Computed values

Compound; Space group; System; Functional; Remark; Substitution energy [eV]
fergusonite lutetium tantalate; C2/c; palladium substituting for lutetium (PdLu), sublattice concentration 1/4; r2SCAN; -; 10.75
Ta8V; I4/mmm; Sc substituting for Ta (14-fold site), 1 in 24; r2SCAN; doubtful; 0.74